{"formula": "ordered Ga₀.₅Al₀.₅As (100)", "sg": "Pmn2₁, no. 31", "case": "slab thickness = 10.1 Å", "xc": "r²SCAN", "VBM depth below vacuum [eV]": 5.40}
{"formula": "Ga₅InP₆", "sg": "Cm, no. 8", "xc": "GGA-PBEsol", "unit cell dimension a [Å]": 6.748, "unit-cell parameter b [Å]": 11.69, "c-axis length [Å]": 6.748, "density [g/cm3]": 4.295, "mean nearest-neighbour distance [Å]": 2.365, "∠(a, c) of the conventional cell [degrees]": 109.5}